Computed values

formula  space group  functional  result
orthorhombic SrMgH4  Cmc2_1  r2SCAN  average self-force constant of Sr 89 N/m; average self-force constant of Mg 126 N/m; average self-force constant of H 54 N/m
monoclinic Ag2HgSnSeS3  Cm  r²SCAN+rVV10  average self-force constant of Ag 50 N/m; average self-force constant of Hg 63 N/m; average self-force constant of Sn 204 N/m; average self-force constant of Se 114 N/m; average self-force constant of S 123 N/m
tetragonal BiOBr  -  r²SCAN+rVV10  average self-force constant of Bi 150 N/m; average self-force constant of O 139 N/m; average self-force constant of Br 52 N/m
rutile NiF2  P4_2/mnm  r²SCAN+U  average self-force constant of Ni 238 N/m; average self-force constant of F 133 N/m
rhombohedral CaBi2MnO6  R3  r²SCAN+U  average self-force constant of Ca 184 N/m; average self-force constant of Bi 159 N/m; average self-force constant of Mn 411 N/m; average self-force constant of O 158 N/m
rhombohedral YBiNi2O6  R3  r²SCAN+U  average self-force constant of Y 216 N/m; average self-force constant of Bi 436 N/m; average self-force constant of Ni 189 N/m; average self-force constant of O 179 N/m
tetragonal CrMnAs  P4/nmm  r2SCAN  average self-force constant of Cr 112 N/m; average self-force constant of Mn 66 N/m; average self-force constant of As 131 N/m
trigonal MgZnTe2  P3m1  r²SCAN+rVV10  average self-force constant of Mg 89 N/m; average self-force constant of Zn 74 N/m; average self-force constant of Te 107 N/m